DFT results

According to hybrid DFT (HSE06), InAl4AsSb4 (R3m) has a unit cell dimension a of 4.346 Å, a unit-cell edge length c of 53.34 Å, a D_calc of 4.480 g/cc, an average nearest-neighbour interatomic distance of 2.627 Å and a shortest interatomic distance of 2.472 Å. According to DFT (r2SCAN), a sulfur-on-nitrogen substitution (S_N) (site 2 of 4) in ScIn3N4 (R3m) (1 in 16) has a unit cell dimension a of 3.563 Å, a unit-cell edge length c of 34.80 Å, an average of the 4 shortest interatomic distances from the doping site of 2.466 Å and an atomic volume change ΔΩ/Ω_0 of 3.776 %. At the DFT-PBEsol level, Zr2N2O (Immm) (under +3% of biaxial strain in the (100) plane (on the ordered crystal's own axes)) shows a unit cell dimension a of 3.831 Å, a unit cell dimension b of 4.112 Å and a unit-cell edge length c of 11.35 Å. According to r²SCAN+D3(BJ), an arsenic-on-sulfur substitution (As_S) (site 2 of 3) in Zr2S3Te (C2/m) (1 in 18) has a unit cell dimension a of 14.18 Å, a unit cell dimension b of 3.710 Å, a unit-cell edge length c of 13.02 Å, an average of the 3 shortest interatomic distances from the doping site of 2.625 Å and an atomic volume change ΔΩ/Ω_0 of -0.230 %. According to DFT (r2SCAN), a zinc-on-gallium substitution (Zn_Ga) (site 1 of 3) in Ga3Al4N7 (Cm) (1 in 6) has a unit cell dimension a of 13.70 Å, a unit cell dimension b of 3.120 Å, a unit-cell edge length c of 7.679 Å, an average of the 4 shortest interatomic distances from the doping site of 2.001 Å and an atomic volume change ΔΩ/Ω_0 of 0.366 %. According to DFT-PBEsol, a gallium-on-hafnium substitution (Ga_Hf) in hafnium diboride (HfB2) (P-3m1) (1 in 18) has a unit cell dimension a of 3.116 Å, a unit-cell edge length c of 3.462 Å, an average of the 12 shortest interatomic distances from the doping site of 2.506 Å and an atomic volume change ΔΩ/Ω_0 of -0.270 %. At the DFT (r2SCAN) level, SnGe8C (Cm) shows a unit cell dimension a of 6.833 Å, a unit cell dimension b of 3.946 Å and a unit-cell edge length c of 16.36 Å. At the DFT (r2SCAN) level, Ga2In3P2Sb3 (Cm) shows a unit cell dimension a of 7.484 Å, a unit cell dimension b of 4.339 Å, a unit-cell edge length c of 17.88 Å, a D_calc of 5.261 g/cc, an average nearest-neighbour interatomic distance of 2.549 Å and a mean interatomic distance between indium and its 4 nearest neighbouring atoms of 2.704 Å. According to DFT (r2SCAN), a gallium-on-indium substitution (Ga_In) in Ti5In2N3 (R-3m) (1 in 8) has a unit cell dimension a of 3.051 Å, a unit-cell edge length c of 49.09 Å, an average of the 12 shortest interatomic distances from the doping site of 2.984 Å and an atomic volume change ΔΩ/Ω_0 of -1.026 %. According to hybrid DFT (HSE06), tetragonal barium dioxide (I4/mmm) has a unit cell dimension a of 3.805 Å, a unit-cell edge length c of 6.857 Å, a D_calc of 5.664 g/cc, an average nearest-neighbour interatomic distance of 1.872 Å and a mean interatomic distance between barium and its 10 nearest neighbouring atoms of 2.770 Å. Experimentally, it has a = 3.816, c = 6.851 Å (C11, tetragonal) and a density of 5.43 g/cm³ (tetragonal). According to DFT (r2SCAN), a sodium-on-lithium substitution (Na_Li) in Li2Cu2TeO6 (C2/m) (1 in 8) has a unit cell dimension a of 5.708 Å, a unit cell dimension b of 8.603 Å, a unit-cell edge length c of 5.435 Å, an average of the 4 shortest interatomic distances from the doping site of 2.247 Å and an atomic volume change ΔΩ/Ω_0 of 2.237 %. At the DFT (r2SCAN) level, a phosphorus-on-tellurium substitution (P_Te) (next to 5 Pb and 1 Sn) in Pb6SnTe7 (R-3) (1 in 14) shows a unit cell dimension a of 12.08 Å, a unit-cell edge length c of 11.26 Å, an average of the 6 shortest interatomic distances from the doping site of 2.975 Å and an atomic volume change ΔΩ/Ω_0 of -2.396 %.